Computed values

HSE06 gives monoclinic PaCu₂Rb₂Te₄ (C2/m) a calculated least direct gap of 1.11 eV.
r2SCAN+rVV10 predicts that tetragonal SnCa₄Te₅ (I4/mmm) has a calculated least direct gap of 0.84 eV and a calculated band gap with spin-orbit coupling of 0.69 eV.